First-principles data

Compound & Symmetry & Case & Method & Remark & Substitution energy [eV] \\
\hline
Ba2ScP2 & C2/c & As substituting for P, 1 in 12 & PET-OMAD-S (machine-learned potential) & - & -0.02 \\
tetragonal ZrPdAl$_5$ & P4/mmm, No. 123 & Ni incorporated on the Pd sublattice, substituted fraction x = 1/4 & DFT (PBEsol) & - & 0.29 \\
cotunnite HfO2 & Pnma & Te substituting for Hf, 1 in 8 & r²SCAN-L & doubtful: it includes the strain energy of another functional's geometry & 8.93 \\
LT-TiPtGe & - & Ir incorporated on the Ge sublattice, substituted fraction x = 1/8 & DFT (PBEsol) & - & 3.45 \\
rhombohedral MnGa & R$\bar{3}$m, No. 166 & Re incorporated on the Mn sublattice (site 1 of 3), substituted fraction x = 1/13 & r²SCAN+rVV10 & doubtful: it includes the strain energy of another functional's geometry & 0.39 \\
tetragonal AgCuHgSiSe$_4$ & I$\bar{4}$, No. 82 & Zn incorporated on the Hg sublattice, substituted fraction x = 1/4 & r²SCAN+D3(BJ) & doubtful: it includes the strain energy of another functional's geometry & -0.79 \\
B1 CdSe & - & Hg incorporated on the Cd sublattice, substituted fraction x = 1/16 & DFT (PBEsol) & - & 0.71 \\
monoclinic Zr$_5$NbC$_6$ & C2/m, No. 12 & N incorporated on the C sublattice (site 2 of 2), substituted fraction x = 1/18 & r²SCAN+D3(BJ) & - & -1.99 \\
SC16 GaAs & - & P incorporated on the Ga sublattice, substituted fraction x = 1/16 & PET-OMAD-S+D3(BJ) (machine-learned potential) & - & 1.20 \\
monoclinic Ru$_5$CuAl$_6$ & C2/m, No. 12 & Pb incorporated on the Al sublattice (next to 6 Al, 2 Cu and 6 Ru), substituted fraction x = 1/12 & r²SCAN+SOC & - & 3.20 \\
Mg3Sc2Au2Zn & P-4m2 & Ga substituting for Zn, 1 in 4 & HSE06 hybrid DFT & - & -0.44 \\
rhombohedral Hg$_2$Zn$_2$SeTe$_3$ & R3m, No. 160 & As incorporated on the Se sublattice, substituted fraction x = 1/4 & MACE-MPA-0 (machine-learned potential) & - & 0.94 \\
orthorhombic BiSbTe & Pnma, No. 62 & Sn incorporated on the Sb sublattice, substituted fraction x = 1/8 & rev-vdW-DF2 & - & 0.27 \\
cubic ScTaCr$_4$ & F$\bar{4}$3m, No. 216 & Hf incorporated on the Sc sublattice, substituted fraction x = 1/4 & HSE06 hybrid DFT & - & -0.72 \\
TlCuHfS3 & Cmcm & Bi substituting for Hf, 1 in 6 & HSE06 hybrid DFT & doubtful: it includes the strain energy of another functional's geometry & 5.50 \\
Sr2Pt3AuGa4 & C222 & Al substituting for Ga (site 1 of 3), 1 in 12 & r2SCAN meta-GGA & - & -0.27 \\